crystal & space group & system & functional & directionally averaged phonon thermal conductivity at 300 K calculated with PBEsol [W m⁻¹ K⁻¹] \\
\hline
orthorhombic Ce$_2$O$_6$Th & #71 & - & Boltzmann equation in PBEsol & 10.1 \\
tetragonal MgNaP & #129 & temperature: 300 & Boltzmann equation in PBEsol & 2.27 \\
RaThN2 & P63/mmc & temperature: 300 & Boltzmann equation in PBEsol & 3.25 \\